First-principles data

compound; symmetry; case; functional; remark; result
sapphire (alumina); -; tantalum dopant on an aluminum site, charge +1, spin 1/2, about C1 symmetry, nucleus: O with 3 Al at 1.86 to 2.04 Å and 1 Ta at 2.09 Å, 2.09 Å from the atom with the most spin; r2SCAN on HSE06 geometries; in a test radical the isotropic part was over 25% off the all-electron value; "¹⁷O hyperfine coupling (Axx + Ayy + Azz)/3 -9.38 MHz; ¹⁷O anisotropic hfi parameter (A∥ − a)/2 -4.84 MHz"
monoclinic HfO2; P21/c; Mg on Hf's site next to W on Hf's site, charge +1, spin 1/2, about C1 symmetry, nucleus: O with 3 Hf at 2.03 to 2.14 Å, 2.79 Å from the atom with the most spin; r2SCAN on HSE06 geometries; "this charge is never the stable one; in a test radical the isotropic part was over 25% off the all-electron value"; "¹⁷O hyperfine coupling (Axx + Ayy + Azz)/3 -9.73 MHz; ¹⁷O anisotropic hfi parameter (A∥ − a)/2 -8.81 MHz"
α-quartz silica; P3221, no. 154; carbon–lithium defect pair (C_O–Li_i), charge 0, spin 1/2, about C1 symmetry, nucleus: O with 2 Si at 1.61 to 1.62 Å, 2.81 Å from the atom with the most spin; HSE06; -; "¹⁷O hyperfine coupling (Axx + Ayy + Azz)/3 -9.82 MHz; ¹⁷O anisotropic hfi parameter (A∥ − a)/2 -3.82 MHz; CQ(¹⁷O) -5.21 MHz; η_EFG 0.18; Voronoi spin population of the atom 0.023 electrons; PAW-sphere s spin population of the atom 0.001 electrons"
rutile GeO2; P42/mnm; Ga on Ge's site next to Ga on Ge's site, charge 0, spin 1, about Cs symmetry, nucleus: O with 3 Ge at 1.89 to 1.90 Å, 4.9 Å from the atom with the most spin, mean of 2 alike; DD-PBE0 on HSE06 geometries; -; "¹⁷O hyperfine coupling (Axx + Ayy + Azz)/3 -2.21 MHz; ¹⁷O anisotropic hfi parameter (A∥ − a)/2 -2.88 MHz; CQ(¹⁷O) 7.71 MHz; Voronoi spin population of the atom 0.029 electrons"
rutile tin dioxide; P42/mnm, no. 136; aluminum–aluminum defect pair (Al_Sn–Al_Sn), charge 0, spin 1, about C1 symmetry, nucleus: O with 2 Al at 2.12 to 2.17 Å and 1 Sn at 2.21 Å, with the most spin; r2SCAN on HSE06 geometries; in a test radical the isotropic part was over 25% off the all-electron value; "¹⁷O hyperfine coupling (Axx + Ayy + Azz)/3 -50.7 MHz; ¹⁷O anisotropic hfi parameter (A∥ − a)/2 -61.8 MHz"
rutile titanium dioxide; -; chromium dopant on a titanium site, charge -1, spin 3/2, about D2h symmetry, nucleus: O with 2 Ti at 1.91 Å and 1 Cr at 1.99 Å, 1.99 Å from the atom with the most spin, mean of 2 alike; PBEsol on HSE06 geometries; -; "¹⁷O hyperfine coupling (Axx + Ayy + Azz)/3 3.78 MHz; ¹⁷O anisotropic hfi parameter (A∥ − a)/2 0.52 MHz; CQ(¹⁷O) -2.17 MHz; Voronoi spin population of the atom 0.012 electrons"
monoclinic zirconia; -; carbon–titanium defect pair (C_O–Ti_Zr), charge -1, spin 1/2, on the O site with 4 Zr at a mean 2.21 Å, about C1 symmetry, nucleus: O with 1 Ti at 2.02 Å and 2 Zr at 2.06 to 2.13 Å, 2.74 Å from the atom with the most spin; HSE06; this charge is never the stable one; "¹⁷O hyperfine coupling (Axx + Ayy + Azz)/3 -6.97 MHz; ¹⁷O anisotropic hfi parameter (A∥ − a)/2 -2.33 MHz; CQ(¹⁷O) -1.36 MHz; η_EFG 0.27; Voronoi spin population of the atom 0.014 electrons; PAW-sphere s spin population of the atom 0.001 electrons"
rock-salt magnesium oxide; -; iron dopant on a magnesium site, charge -1, spin 3/2, about D2h symmetry, nucleus: O with 5 Mg at 2.00 to 2.08 Å and 1 Fe at 2.23 Å, 2.23 Å from the atom with the most spin, mean of 4 alike; HSE06; -; "¹⁷O hyperfine coupling (Axx + Ayy + Azz)/3 -11.1 MHz; ¹⁷O anisotropic hfi parameter (A∥ − a)/2 -1.68 MHz; Voronoi spin population of the atom 0.023 electrons; PAW-sphere s spin population of the atom 0.004 electrons; p contribution to the site's PAW-sphere spin magnetisation 0.014 electrons"